Computed values

trigonal BeSrSbH in P3m1, #156; r²SCAN; ΔEf -0.73 eV atom⁻¹